Computed values

GaIn2P3 in No. 115, neutral Ga vacancy, supercell size: 24 atoms | r²SCAN+D4 (remark: doubtful: the moment doesn't fit the electron count, so bands are partly filled on this k-mesh) | net μ_spin per cell: 0.808 μB | largest on-site spin moment: 0.329 μB